DFT results

V2Sc2O7 (C2/m, No. 12), (010) surface plane, film 8.9 angstroms in thickness by PBEsol → ionization potential 3.4 eV
YTlGeBr6 (P312), (11-20) surface, 10.8 Å film by r2SCAN → ionization potential 6.7 eV
Ca2V2O7 (C2/m), (110) surface, 16.7 Å film by PBEsol+U → ionization potential 6.4 eV
YLi2O6I (R-3, No. 148), (11-20) surface plane, film 5.1 angstroms in thickness by PBEsol → ionization potential 6.1 eV
SnSr2S3 (C2/c, No. 15), (001) surface plane, film 4.0 angstroms in thickness by PBEsol → ionization potential 3.8 eV
PtSSe (Cm, No. 8), ultrathin sheet, 1L nanosheet by r2SCAN (remark: doubtful) → ionization potential 6.6 eV
TaSe2H (R3m, No. 160), ultrathin sheet, 3-layer stack by rev-vdW-DF2 (remark: doubtful) → ionization potential 5.7 eV
AsSe2 (C2/m), sheet, 5 layers by LDA → ionization potential 5.0 eV
AlScY2O6 (P21/c, No. 14), (010) surface plane, film 5.5 angstroms in thickness by PBEsol → ionization potential 5.8 eV
BiTl5Te4 (C2/m, No. 12), (110) surface plane, film 8.8 angstroms in thickness by HISS → ionization potential 4.9 eV
AlNaFr2Cl6 (Fm-3m, No. 225), (110) surface plane, film 7.3 angstroms in thickness by sX-LDA → ionization potential 7.4 eV
KNCO (R3m), (11-20) surface, 8.3 Å film by r2SCAN → ionization potential 5.8 eV